| crystal | system | method | remark | log10 of the Eyring rate per bond in s⁻¹ (80 °C, 1 mol/L of etchant) | log10 of the Eyring rate per bond in s⁻¹ (160 °C, 1 mol/L of etchant) |
|---|---|---|---|---|---|
| tin silicate model compound Si(OH)3-OSn(OH)3 undergoing H3PO4-facilitated Si–O hydrolysis in water | microsolvated by 3 extra waters, 1 mol/L etchant, associative route | LC-ωPBE-D3(BJ)/SMD//B3LYP-D4 | this method missed its lab check; the change with temperature is unreliable; the metal has fewer neighbors than in many solids, so may react far more easily than its film; the metal may hold too few waters; forms with a further bridge, which can be much lower, were left out | 1.5 | 3.5 |